Calculated properties

When Mg:HfO2 in the antipolar Pbca phase, 3.12 cation% Mg, with compensating V_O on 1.56% of O sites (epitaxially strained to the (001) plane of the polar phase at +2% biaxial strain, in its own lowest-energy orientation, single Hf31MgO63 SQS) is calculated with r²SCAN+rVV10, the effective coordination number of Mg is 5.8, the mean bond length of Mg is 2.149 Å, the effective coordination number of Hf is 6.7, the mean bond length of Hf is 2.142 Å, the effective coordination number of O is 3.4 and the mean bond length of O is 2.141 Å.